Within optB88-vdW//r2SCAN+rVV10, the reaction Mo(cht)(CO)3 → Mo(cht)(CO)3* (between the inhibitors; Mo(cht)(CO)3 = tricarbonyl(cycloheptatriene)molybdenum) at a full inhibitor layer of bis(dimethylamino)dimethylsilane (bound by SiMe2(NMe2)2 → SiC6H17N2* + ½ H2; 2.0 per nm²) on pristine Mo(110) (simulation cell cross-section 1.54 nm²) (remark: not checked against measurements; the inhibitors move aside, over an unknown barrier; the top may be a constrained point on the way into the layer) is found to have a ΔE‡ relative to the separated reactants of 0.23 eV and an E<sub>a</sub> from the adsorbed state of 1.07 eV.

Within r2SCAN on r2SCAN+rVV10 geometries, the reaction Si-F + H2O → Si-OH + HF of one molecule with one Si-F bond in amorphous silicon oxyfluoride (SiOF) whose F atomic fraction is 7% (represented by Si<sub>36</sub>F<sub>8</sub>O<sub>68</sub>) (single representative bond, r = 1.58 Å, attacked Si: r(Si-F) = 1.58 Å, r(Si-O) = 1.60/1.62/1.62 Å, leaving F: bound to 1 Si) (remark: barely checked against measurements; the glass is a bond-switching model; probably about 0.2 eV too low, to judge by coupled cluster on molecules) is found to have a ΔE‡ (relative to the separated gas molecule and glass) of 1.07 eV and a barrier height from the molecule's lowest-energy configuration adjacent to the bond of 1.35 eV.

The reaction HfCpCl3 → Hf(C5H5)Cl2* + Cl* (with one of the surface's OH pulled off it and onto the Hf in the product's settled form; HfCpCl3 = trichloro(cyclopentadienyl)hafnium) on a-Al<sub>2</sub>O<sub>3</sub> (7.2 OH/nm²) (simulation cell cross-section 1.11 nm²) was studied in optB88-vdW//r2SCAN+rVV10 (remark: r2SCAN+rVV10 missed its lab check on barriers; one patch of a glass that a learned potential made; other bonds change too; the saddle may be that of another motion; the slab has a lower form), where its ΔE‡ relative to the separated reactants equals -0.89 eV.

The reaction Cl* + Ge2H6 → H* + GeH2(GeH3)Cl on Si<sub>0.5</sub>Ge<sub>0.5</sub>(100)-(2×1) with the dangling bond of each dimer atom saturated by one Cl (simulation cell cross-section 1.22 nm²) was studied in HSE06-D3(BJ)//r2SCAN+rVV10 (remark: r2SCAN+rVV10 missed its lab check on barriers; a lower path may exist; one random arrangement of the alloy), where its ΔE‡ relative to the separated reactants equals 1.04 eV.

Within rev-vdW-DF2//r2SCAN+rVV10, the reaction [C2H2O2]H* + RuO4 → [C2H2O2]ORuO2(OH)* at a full inhibitor layer of acetic acid (bound by AcOH + NH2* → C2H3O2* + NH3; 4.3 per nm²) on amorphous Si<sub>3</sub>N<sub>4</sub> with 4.3×10¹⁴ cm⁻² NH<sub>2</sub> and 4.3×10¹⁴ cm⁻² NH (simulation cell cross-section 1.16 nm²) (remark: not checked against measurements; from a constrained structure, not a true saddle; its edge-sharing tetrahedra may be unusually reactive; one patch of a glass that a learned potential made; the slab has a lower form) is found to have a ΔE‡ relative to the separated reactants of 0.48 eV and an E<sub>a</sub> from the adsorbed state of 1.02 eV.

Within r2SCAN on r2SCAN+rVV10 geometries, the reaction Si-CH3 + HF → Si-F + CH4 of one molecule with one Si-CH3 bond in hydrogenated amorphous SiCN with 39 atomic percent hydrogen (simulated as Si<sub>36</sub>N<sub>22</sub>C<sub>28</sub>H<sub>54</sub>) (mean from a sample of 3 typical bonds) (remark: barely checked against measurements; the glass is a bond-switching model; probably about 0.2 eV too low, to judge by coupled cluster on molecules) is found to have a ΔE‡ (relative to the separated gas molecule and glass) of 1.56 eV and a barrier height from the molecule's lowest-energy configuration adjacent to the bond of 1.69 eV.

Within r2SCAN+rVV10, the reaction HfCl4 → HfCl3* + Cl* at a full inhibitor layer of acetylacetone (enol) (bound by Hacac + OH* → C5H7O2* + H2O; 2.8 per nm²) on wurtzite-type CoO(0001) surface with a bridging OH coverage of 5.7 nm⁻² (model of the native oxide of Co) (simulation cell cross-section 1.40 nm²) (remark: not checked against measurements; an unconfirmed saddle) is found to have a ΔE‡ relative to the separated reactants of -2.58 eV and a transition-state destabilization by the inhibitor (positive if raised), inhibited minus uninhibited surface at their respective best sites of 0.18 eV.

Within rev-vdW-DF2//r2SCAN+rVV10, the reaction HfCl4 → HfCl3* + Cl* at a full inhibitor layer of bis(dimethylamino)dimethylsilane (bound by SiMe2(NMe2)2 → SiC6H17N2* + ½ H2; 1.2 per nm²) on pristine Pt(111) (simulation cell cross-section 1.67 nm²) (remark: not checked against measurements) is found to have a ΔE‡ relative to the separated reactants of -1.93 eV, an E<sub>a</sub> from the adsorbed state of 0.40 eV, a transition-state destabilization by the inhibitor (positive if raised), inhibited minus uninhibited surface at their respective best sites of -0.72 eV and a ΔE, separated reactants → adsorbed products of -2.00 eV.

Within r2SCAN on r2SCAN+rVV10 geometries, the reaction P-O + HF → P-F + H-O of one molecule with one P-O bond in phosphosilicate glass with one P to eight Si (modelled as Si32P4O74) (mean over 3 typical bonds) (remark: barely checked against measurements; the glass is a bond-switching model; probably about 0.2 eV too low, to judge by coupled cluster on molecules; the H passes by way of another atom; at some sites a higher saddle may lie on the way) is found to have a ΔE‡ (relative to the separated gas molecule and glass) of 1.01 eV and a barrier height from the molecule's lowest-energy configuration adjacent to the bond of 1.42 eV.

The reaction [C2H5S]* + Hf(NMe2)4 → NMe2* + [C2H5S]Hf(NMe2)3 (Hf(NMe2)4 = tetrakis(dimethylamido)hafnium) at a full inhibitor layer of ethanethiol (bound by EtSH → C2H5S* + ½ H2; 6.3 per nm²), less one molecule per cell, on pristine Ru(0001) (simulation cell cross-section 1.57 nm²) was studied in r2SCAN+rVV10 (remark: not checked against measurements; from a constrained structure, not a true saddle), where its ΔE‡ relative to the separated reactants equals 2.65 eV and its E<sub>a</sub> from the adsorbed state equals 3.31 eV.

The reaction Si-CH3 + HBr → Si-Br + CH4 of one molecule with one Si-CH3 bond in organosilica glass (SiCOH) with Si:CH3 = 3:2 (model composition Si<sub>27</sub>C<sub>18</sub>O<sub>45</sub>H<sub>54</sub>) (single typical site: bond length 1.84 Å, Si under attack with 3 O and 1 C neighbors, departing C with 3 H and 1 Si neighbors and angles to the bond of 110°, 112° and 112°) was studied in rev-vdW-DF2 on r2SCAN+rVV10 geometries (remark: barely checked against measurements; the glass is a bond-switching model; probably about 0.2 eV too low, to judge by coupled cluster on molecules), where its ΔE‡ (relative to the separated gas molecule and glass) equals 1.45 eV and its barrier height from the molecule's lowest-energy configuration adjacent to the bond equals 1.81 eV.

Within r2SCAN+rVV10, the reaction [C2H3O2]* + Ru(C6H6)(chd) → [C2H3O2]Ru(C6H6)* + chd (Ru(C6H6)(chd) = (benzene)(1,3-cyclohexadiene)ruthenium) at a full inhibitor layer of acetic acid (bound by AcOH + OH* → C2H3O2* + H2O; 0.7 per nm²) on methylated amorphous SiO<sub>2</sub> with 2.8 Si-CH<sub>3</sub>/nm² and 1.4 OH/nm² (model of SiOCH) (simulation cell cross-section 1.45 nm²) (remark: not checked against measurements; from a constrained structure, not a true saddle; one patch of a glass that a learned potential made; the products lie above the transition state; the slab may have a lower form) is found to have a ΔE‡ relative to the separated reactants of 2.57 eV.

Within r2SCAN on r2SCAN+rVV10 geometries, the reaction Ti-O + H2O → Ti-OH + H-O of one molecule with one Ti-O bond in a-SrTiO<sub>3</sub> (lowest obtained in a survey of bonds of the same type) (remark: barely checked against measurements; a learned potential made the glass; probably about 0.2 eV too low, to judge by coupled cluster on molecules; the search is unsure in glasses with a metal; the molecule may have easier ways to react; the attacked bond doesn't fully break; a higher saddle may lie on the way) is found to have a ΔE‡ (relative to the separated gas molecule and glass) of -0.40 eV.

Within optB88-vdW//r2SCAN+rVV10, the reaction Si-H* + MoOCl4 → Si-Cl* + MoHOCl3 on fully H-covered 4H-SiC(0001) with one adatom on each top Si site (simulation cell cross-section 0.98 nm²) (remark: r2SCAN+rVV10 missed its lab check on barriers; on the hexagonally stacked one of this polytype's two terraces) is found to have a ΔE‡ relative to the separated reactants of 1.32 eV.

The reaction [C3H7O]* + HfCp(NMe2)3 → NMe2* + [C3H7O]Hf(C5H5)(NMe2)2 (HfCp(NMe2)3 = (cyclopentadienyl)tris(dimethylamido)hafnium) at a full inhibitor layer of isopropanol (bound by iPrOH + OH* → C3H7O* + H2O; 5.0 per nm²), less one molecule per cell, on a-HfO<sub>2</sub> (6.7 OH/nm²) (simulation cell cross-section 1.19 nm²) was studied in rev-vdW-DF2//r2SCAN+rVV10 (remark: not checked against measurements; from a constrained structure, not a true saddle; one patch of a glass that a learned potential made), where its ΔE‡ relative to the separated reactants equals 3.75 eV and its E<sub>a</sub> from the adsorbed state equals 4.38 eV.

The reaction Zr(NMe2)4 → Zr(NMe2)3* + NMe2* (Zr(NMe2)4 = tetrakis(dimethylamido)zirconium) at a full inhibitor layer of butanethiol (bound by BuSH → C4H9S* + ½ H2; 6.1 per nm²), less one molecule per cell, on pristine Cu(111) (simulation cell cross-section 1.48 nm²) was studied in optB88-vdW//r2SCAN+rVV10 (remark: not checked against measurements; a higher saddle may lie on the way; a surface atom is drawn up, over an unknown barrier; an unconfirmed saddle), where its ΔE‡ relative to the separated reactants equals 2.57 eV, its E<sub>a</sub> from the adsorbed state equals 3.48 eV and its transition-state destabilization by the inhibitor (positive if raised), inhibited minus uninhibited surface at their respective best sites equals 3.65 eV.

The reaction B-N + NH3 → B-NH2 + H-N of one molecule with one B-N bond in sp²-hybridized amorphous BN (lowest obtained in a survey of bonds of the same type) was studied in r2SCAN on r2SCAN+rVV10 geometries (remark: barely checked against measurements; the glass is a bond-switching model; probably about 0.2 eV too low, to judge by coupled cluster on molecules), where its ΔE‡ (relative to the separated gas molecule and glass) equals -0.82 eV.

Within rev-vdW-DF2//r2SCAN+rVV10, the reaction [C6H5N]H* + Hf(MeCp)2Me(OMe) → [C6H5N]Hf(MeCp)2(OMe)* + CH4 (Hf(MeCp)2Me(OMe) = methoxo(methyl)bis(methylcyclopentadienyl)hafnium) at a full inhibitor layer of aniline (bound by aniline → C6H6N* + ½ H2; 2.0 per nm²) on bare W(110) (1.48 nm² cell) (remark: not checked against measurements; a spectator ligand has slipped on or left its metal) is found to have a ΔE‡ relative to the separated reactants of 0.49 eV and an E<sub>a</sub> from the adsorbed state of 1.42 eV.

Within optB88-vdW//r2SCAN+rVV10, the reaction Mo(cht)(CO)3 → Mo(cht)(CO)2* + CO* (Mo(cht)(CO)3 = tricarbonyl(cycloheptatriene)molybdenum) at a full inhibitor layer of butylphosphonic acid (bound by BuPO3H2 → PC4H10O3* + ½ H2; 5.6 per nm²), less one molecule per cell, on pristine TiN(100) (simulation cell cross-section 1.78 nm²) (remark: not checked against measurements; a surface atom is drawn up, over an unknown barrier; from a constrained structure, not a true saddle) is found to have a ΔE‡ relative to the separated reactants of 7.78 eV and a transition-state destabilization by the inhibitor (positive if raised), inhibited minus uninhibited surface at their respective best sites of 8.63 eV.

The reaction Si-O + H2 → Si-H + H-O of one molecule with one Si-O bond in a-Si<sub>2</sub>N<sub>2</sub>O (lowest obtained in a survey of bonds of the same type) was studied in PBE0-D3(BJ) on r2SCAN+rVV10 geometries (remark: barely checked against measurements; a learned potential made the glass; probably about 0.2 eV too low, to judge by coupled cluster on molecules; the attacked bond doesn't fully break), where its ΔE‡ (relative to the separated gas molecule and glass) equals 1.52 eV.

Within r2SCAN+rVV10, the reaction Si-CH3 + HCl → Si-Cl + CH4 of one molecule with one Si-CH3 bond in amorphous SiC:H with a hydrogen content of 42 at.% (simulation cell Si<sub>40</sub>C<sub>44</sub>H<sub>60</sub>) (at a representative 1.89 Å Si–C bond, with the attacked Si coordinated by 4 C, and the leaving C by 3 H and 1 Si at 111°, 111° and 112° to that bond) (remark: barely checked against measurements; the glass is a bond-switching model; probably about 0.2 eV too low, to judge by coupled cluster on molecules) is found to have a ΔE‡ (relative to the separated gas molecule and glass) of 1.42 eV and a barrier height from the molecule's lowest-energy configuration adjacent to the bond of 0.72 eV.

Within optB88-vdW//r2SCAN+rVV10, the reaction O-H* + HfCl4 → O-HfCl3* + HCl at a full inhibitor layer of butanethiol (bound by BuSH + OH* → C4H9S* + H2O; 3.0 per nm²) on monoclinic ZrO<sub>2</sub>(-111), hydroxylated (4.5 bridging OH per nm²) (simulation cell cross-section 1.33 nm²) (remark: not checked against measurements; from a constrained structure, not a true saddle; the products lie above the transition state) is found to have a ΔE‡ relative to the separated reactants of -1.22 eV and a transition-state destabilization by the inhibitor (positive if raised), inhibited minus uninhibited surface at their respective best sites of 0.89 eV.

Within rev-vdW-DF2 on r2SCAN+rVV10 geometries, the reaction Si-O + NH3 → Si-NH2 + H-O of one molecule with one Si-O bond in H-free amorphous silicon oxycarbide with 9 at.% C (Si<sub>42</sub>C<sub>10</sub>O<sub>64</sub> model) (for cleavage of one 1.67 Å bond selected for a low transition-state energy, where the attacked Si has 4 O neighbors and the departing O has 2 Si neighbors, with an Si–O–Si angle of 158°) (remark: barely checked against measurements; the glass is a bond-switching model; probably about 0.2 eV too low, to judge by coupled cluster on molecules) is found to have a ΔE‡ (relative to the separated gas molecule and glass) of -0.25 eV.

The reaction MoCl5 → MoCl4* + Cl* at a full inhibitor layer of aniline (bound by aniline + OH* → C6H6N* + H2O; 3.9 per nm²), less one molecule per cell, on a-Ta<sub>2</sub>O<sub>5</sub> (4.7 OH/nm²) (simulation cell cross-section 1.27 nm²) was studied in HSE06-D3(BJ)//r2SCAN+rVV10 (remark: not checked against measurements; an unconfirmed saddle; one patch of a glass that a learned potential made; the slab has a lower form), where its ΔE‡ relative to the separated reactants equals -0.70 eV.

Within HSE06-D3(BJ)//r2SCAN+rVV10, the reaction [C6H5N]H* + Hf(NMe2)4 → [C6H5N]Hf(NMe2)3* + HNMe2 (Hf(NMe2)4 = tetrakis(dimethylamido)hafnium) at a full inhibitor layer of aniline (bound by aniline + OH* → C6H6N* + H2O; 2.7 per nm²) on a-TiO<sub>2</sub> (4.1 OH/nm²) (simulation cell cross-section 1.46 nm²) (remark: not checked against measurements; one patch of a glass that a learned potential made) is found to have a ΔE‡ relative to the separated reactants of -0.49 eV, an E<sub>a</sub> from the adsorbed state of 1.79 eV, a ΔE, separated reactants → adsorbed products of -1.57 eV and a ΔE<sub>r</sub> for non-interacting reactants going to non-interacting products of -1.01 eV.

Within rev-vdW-DF2 on r2SCAN+rVV10 geometries, the reaction Si-O + H2O → Si-OH + H-O of one molecule with one Si-O bond in a-Y<sub>2</sub>Si<sub>2</sub>O<sub>7</sub> (for cleavage of one typical Si–O bond of length 1.66 Å, Si center bound to 4 O, departing O bound to 1 Si and 2 Y, angles at O of 99° and 126° to the bond) (remark: barely checked against measurements; a learned potential made the glass; other bonds change too; probably about 0.2 eV too low, to judge by coupled cluster on molecules; the search is unsure in glasses with a metal; a higher saddle may lie on the way) is found to have a ΔE‡ (relative to the separated gas molecule and glass) of 1.29 eV.